DFT results

BLYP run on TiRhAgSn (space group F-43m) finished: ΔEf = -0.20 eV per atom
LDA run on N (space group P6_3/mmc), (0001)-plane biaxial strain: +2% finished: electron band mass = 1.56 m_0
MACE-MPA-0 (machine-learned potential) run on Lu2WMo (space group P4mm) finished: bulk modulus B = 96 GPa
r²SCAN run on HfMnGa (space group I4mm) finished: average volume per atom = 15.3 Å3/atom